DFT results

Within r2SCAN+rVV10 on rescaled PBEsol geometries, a foreign Cd atom on the (111) crystal face of cubic Ni (space group Fm-3m, no. 225) (vicinal (332) face without reconstruction, 11.3 Å terraces separated by close-packed B ledges (triangular microfacets), one ledge-attached Cd adatom per 7.3 Å of ledge) is found to have a local magnetic moment on Cd of 0.0 μ_B.